First-principles data

r2SCAN ΔSCF predicts that the lanthanum–lanthanum complex (La_{Hf}–La_{Zr}) in HfZrO₄ (HZO) in Pc, #7 (polar orthorhombic phase, Hf and Zr in alternate (001) planes, charge 0, atom: Hf with 7 O at 2.03 to 2.31 Å, 3.6 Å from the defect) (remark: such values missed their lab check, which had only other elements; the frozen core may make Hf's shifts 10 to 20% too large) has a binding-energy shift of the Hf 4f photoemission peak from its position in the defect-free material of -0.29 eV, an initial-state term of ΔEB(Hf 4f) (defective minus perfect crystal) of -0.30 eV and a final-state relaxation contribution to the Hf 4f BE shift from the perfect-lattice value of 0.01 eV.

r2SCAN with HSE06 band edges gives a boron-for-niobium substitution (B_{Nb}) in rhombohedral lithium niobate in R3c, #161 (in the growth that favours it most, with chemical potentials relative to the elements of -4.92 eV for B and -7.57 eV for Nb) (remark: not checked against measurements) a formation energy with the Fermi level at midgap of 2.41 eV.

HSE06 + one-dimensional multiphonon theory gives P on N's site next to interstitial Ga in wurtzite GaN in P63mc (net spin 1 μB at charge +2 and 0 μB at charge +1) (remark: one charge is never the lowest (negative U); near or past the s-wave limit, so it only shows fast capture; such values missed their lab check badly, and real capture can be far faster) an electron trapping cross-section at 300 K, direct multiphonon mechanism, trap charge +2 before capture of 8.4e-14 cm², an electron trapping cross-section at 150 K, direct multiphonon mechanism, trap charge +2 before capture of 7.9e-14 cm², an electron trapping cross-section at 450 K, direct multiphonon mechanism, trap charge +2 before capture of 9.8e-14 cm², a Cn (300 K, direct multiphonon capture, defect charge q = +2 before capture) of 2.2e-06 cm³/s and a local Arrhenius activation energy of the electron-capture cross-section σn at about 300 K, trap charge +2 before capture of 0.01 eV.

HISS predicts that Ni on B's site in BN in F-43m (net spin 3 μB at charge 0 and 2 μB at charge -1) (remark: this method missed its lab check) has an E(0/-1) - E_VBM of 2.90 eV and an E_CBM - E(0/-1) of 3.75 eV.

HSE06 gives Li on Ga's site next to interstitial Li in beta-Ga2O3 in C2/m (charge 0, spin 1/2, on the Ga site with 4 O at a mean 1.84 Å, about C1 symmetry, nucleus: Li with 3 O at 1.79 to 1.95 Å, 1 Li at 2.24 Å and 1 Ga at 2.49 Å, part of the defect, 3.14 Å from the atom with the most spin) (remark: a lower, rearranged state exists; the sign means little, as η is near 1) a quadrupole coupling constant χ(⁷Li) of 0.33 MHz and an EFG asymmetry (Vxx − Vyy)/Vzz of 0.92.

r2SCAN+rVV10 predicts that Mn4 supported on trimethylsilylated α-cristobalite SiO₂(101) with OSiMe3 and OH surface densities of 2.4 and 2.4 nm⁻², respectively (unreacted with the surface) (remark: this method missed its lab check; may include a change of the surface itself; an atom lies within the surface; rests on an intact structure that is metastable against reacting with the surface; the flat form may be barely stable, or a saddle; its magnetic state differs between methods; the flat form isn't level) has an E_upright/heaped − E_flat of -1.84 eV.

rev-vdW-DF2 predicts that Al/Ru-terminated RuAl(110) with adsorbed RuCl₂(CO) has a total net Bader charge summed over the adsorbate atoms of -1.86 e, a ΔΦ_ads at an area of 1.01 nm² per adsorbate of 0.33 eV and a largest harmonic frequency of the adsorbed species of 1467 cm⁻¹.

r2SCAN gives P on Si's site next to interstitial H in ZrSiO4 in I41/amd (charge 0, Cs symmetry, atom: the defect's P, with 1 H and 4 O as neighbours) an on-site IFC along the stiffest principal axis (rest of the lattice fixed) of 53.0 eV/Å², an on-site force constant along the intermediate principal axis (all other atoms fixed) of 46.7 eV/Å² and a minimum principal value of the onsite force-constant tensor Φii (all other atoms clamped) of 42.0 eV/Å².